crystal	space group	case	functional	remark	result
thorium magnesium aluminum silicide (ThMgAl44Si14)	P2	-	r2SCAN	-	magnetization M 0.00 Bohr magnetons per atom
YBiTe3	R-3	-	HSE06	-	theoretical VBM–CBM gap 1.40 eV
(010)-oriented HfN5OTaTh2 surface	Pc	-	r2SCAN	-	γ_surf 1.59 J m⁻²
AgBa3O6Sb	R-3c	-	the study of doping limits (r2SCAN, against HSE06's band edges)	-	n-type Fermi-level limit below EC 1.82 eV
lanthanum yttrium magnesium oxide (LaYMgO4)	Pnma	-	r2SCAN	-	theoretical VBM–CBM gap 2.87 eV
molybdenum nickel phosphide (MoNiP6)	C2/m	-	r2SCAN	-	mean atomic volume 16.5 Å³/atom
Pb2ScHf6N6	P-3m1	-	r2SCAN	-	magnetization M 0.00 Bohr magnetons per atom
As2Pd11Sb2	Fd-3m	-	r2SCAN	-	mean atomic volume 15.8 Å³/atom
silver mercury tin sulfide (Ag2HgSnS4)	I-4	(112) face	r2SCAN+rVV10	-	γ_surf 0.56 J m⁻²
silver aluminum telluride (Ag5AlTe4)	P1	-	r2SCAN+rVV10	-	magnetization M 0.00 Bohr magnetons per atom
zinc silicate phase IV	-	-	r2SCAN	-	magnetization M 0.00 Bohr magnetons per atom
3R-AgNiO2	R-3m	-	r2SCAN	the magnetic order is undecided	magnetization M 0.25 Bohr magnetons per atom
La4Ni13	R-3m	-	r2SCAN	-	density ρ 8.30 g/cc; E_compound − E_competing phases 50 meV per atom; cohesive energy per atom 4.69 eV per atom; N(EF) 0.66 per eV per atom
Ta3NbSi2	Cmmm	(110) surface	r2SCAN	-	γ_surf 2.61 J m⁻²
(0001)-oriented intermetallic Y7Ga16Pb surface	P6/mmm	-	r2SCAN	-	γ_surf 1.34 J m⁻²
intermetallic KBaPtBi	Ama2	-	HSEsol	-	E_f -0.66 eV per atom
Ti5RuSb2	I4/mcm	-	r2SCAN	-	density ρ 6.74 g/cc; E_compound − E_competing phases 116 meV per atom; cohesive energy per atom 4.86 eV per atom; N(EF) 1.02 per eV per atom
barium zinc arsenide (BaZnAs2)	Pnma	-	r2SCAN+rVV10	-	density ρ 5.87 g/cc; E_compound − E_competing phases 23 meV per atom; cohesive energy per atom 3.39 eV per atom; N(EF) 0.04 per eV per atom
Al2As2CaP2Sr2	C2/c	carriers: holes	HSE06 with spin-orbit coupling where it matters, averaged at 300 K, over all directions	-	average hole effective mass (HSE06) 0.43 m_e
intermetallic Nb2IrAl3	P6_3/mmc	-	r2SCAN	-	magnetization M 0.00 Bohr magnetons per atom
beryllium hafnium zirconium chloride (BeHf4Zr2Cl12)	P-1	-	r2SCANh	-	E_f -1.85 eV per atom
GeLaSe3	P2_1/c	-	r2SCAN+rVV10	-	density ρ 5.60 g/cc; E_compound − E_competing phases 1 meV per atom; cohesive energy per atom 4.61 eV per atom
RuTaO5	P2/m	-	r2SCAN	-	magnetization M 0.00 Bohr magnetons per atom
thallium zirconium oxide (Tl4ZrO4)	P-1	-	r2SCAN	-	E_f -1.58 eV per atom